Simulation summary

At the ωB97M-V//ωB97X-D3(BJ) level, gaseous Mo(CF3)Cl5 (name: pentachloro(trifluoromethyl)molybdenum) (remark: not checked against measurements) shows a vertical ionization energy of 10.39 eV, an adiabatic ionization energy (the cation is rearranged) of 6.92 eV and a vertical electron affinity of 4.47 eV. At the r2SCAN-D4//ωB97X-D3(BJ) level, gaseous ZnEt(iPr) (name: ethyl(isopropyl)zinc) (remark: this method's mean absolute error is over its lab check's limit) shows a vertical ionization energy of 7.99 eV.